DFT results

At the PBEsol level, YLuSi$_{2}$O$_{7}$ (C2) (remark: doubtful: it includes the strain energy of another functional's geometry) shows an alloy formation enthalpy from the C2/m parent compounds Lu$_{2}$Si$_{2}$O$_{7}$ and Y$_{2}$Si$_{2}$O$_{7}$ of -0.444 meV/atom.